{"formula": "LaFeSn3", "sg": "I4mm", "case": "(100) surface, 9.3 Å film", "xc": "vdW-DF2", "remark": "doubtful: it includes the strain energy of another functional's geometry", "surface energy γ [J m⁻²]": 0.42}
{"formula": "Zn₂CuPd₆(100)", "sg": "Fmmm", "case": "4.0 Å thick film", "xc": "r²SCAN", "surface energy γ [J m⁻²]": 1.66}
{"formula": "SrGeOSe₂(100)", "sg": "P2₁2₁2₁", "case": "7.0 Å thick film", "xc": "HISS", "remark": "doubtful: it includes the strain energy of another functional's geometry", "surface energy γ [J m⁻²]": 0.47}
{"formula": "NiCoRu₂(112̄0)", "sg": "P6̄m2", "case": "7.8 Å thick film", "xc": "OFR2", "remark": "doubtful: it includes the strain energy of another functional's geometry", "surface energy γ [J m⁻²]": 2.97}
{"formula": "InAuY(101̄0)", "sg": "P6̄2m", "case": "19.8 Å thick film", "xc": "r2SCAN+SOC", "remark": "doubtful: it includes the strain energy of another functional's geometry", "surface energy γ [J m⁻²]": 1.39}
{"formula": "Ni₅PdCo₂(112̄0)", "sg": "R3m", "case": "3.8 Å thick film", "xc": "GGA-PBEsol", "surface energy γ [J m⁻²]": 2.49}
{"formula": "Al₄AgLaGe₂(101̄0)", "sg": "R3̄m", "case": "4.9 Å thick film", "xc": "GGA-PBEsol", "surface energy γ [J m⁻²]": 1.16}
{"formula": "Cu₆Y₂Ca(101̄0)", "sg": "P6/mmm", "case": "18.8 Å thick film", "xc": "HSE", "remark": "doubtful: it includes the strain energy of another functional's geometry", "surface energy γ [J m⁻²]": 1.20}
{"formula": "Ga₃Re(100)", "sg": "P4₂/mnm", "case": "12.9 Å thick film", "xc": "SevenNet-l3i5 (machine-learned potential)", "surface energy γ [J m⁻²]": 1.34}
{"formula": "CoMnGe(010)", "sg": "Pnma", "case": "7.4 Å thick film", "xc": "HSEsol", "remark": "doubtful: it includes the strain energy of another functional's geometry", "surface energy γ [J m⁻²]": 1.49}
{"formula": "lanthanum lutetium oxide(112̄0)", "sg": "P6₃/mmc", "case": "3.8 Å thick film", "xc": "GGA-PBEsol", "surface energy γ [J m⁻²]": 1.02}
{"formula": "CuUPO(100)", "sg": "P4/nmm", "case": "3.7 Å thick film", "xc": "rVV10", "surface energy γ [J m⁻²]": 1.30}